Simulation summary

formula & space group & system & method & result \\
\hline
Sc2NiIn2Sn4 & Cmmm & (110) surface, 12.4 Å film & r²SCAN & average nearest-neighbor distance ⟨d$_{NN}$⟩ 2.766 angstrom; film thickness t from the outermost nuclear positions 11.67 angstrom; smallest interatomic separation 2.574 angstrom \\
orthorhombic TiCoGa$_2$ & Cmcm & - & r²SCAN & E$_f$ -0.40 eV/atom \\